Calculated properties

Crystal	Space group	Functional	Remark	Heat of formation [eV/atom]
RuCoTiSi6	I4mm	AM05	doubtful: it includes the strain energy of another functional's geometry	-0.45
HfSnO4	P4/mmm	TPSS	doubtful: it includes the strain energy of another functional's geometry	-2.54
SnAl2BaO6	R32, #155	PBEsol	-	-2.47
FeCo2Pt	Pmm2	PBE	doubtful: it includes the strain energy of another functional's geometry	-0.02
VZn2As2O9	I4cm, #108	PBE+U	-	-1.88
Hf2PbBaO6	I4mm, #107	LDA	-	-3.26
PdPt5Ge2Si	Amm2, #38	SevenNet-0 (machine-learned potential)	-	-0.51
PbRuFe2	Fm-3m, #225	PBEsol	-	0.55